Calculations on the (110) face of ordered Hf0.5Zr2.5Ru2 (P4/mmm) (6.9 Å thick film) with r²SCAN+SOC yield a near-Fermi-level density of states (DOS, window half-width ≈ 0.2 eV) of 0.859 states/eV per atom.